DFT results

HSE06 hybrid DFT gives interstitial Nb in diamond cubic Si [Fd-3m] (charge 0, spin 1/2, about C3v symmetry, nucleus: Nb with 10 Si at 2.45 to 2.81 Å, part of the defect and with the most spin) (remark: transition-metal guests' couplings missed their lab check; sensitive to the k-mesh; much of the isotropic part may be the PAW potential's error; the PAW potential put a test molecule's isotropic part far off; the orbital term is left out, and may be large) a principal component of A(⁹³Nb) with the smallest absolute value of -12.9 MHz, a principal component of A(⁹³Nb) with the second-largest absolute value of -97.4 MHz, a largest-magnitude principal value of the ⁹³Nb hyperfine tensor of -97.4 MHz and an A_iso,core(⁹³Nb) of -17.9 MHz.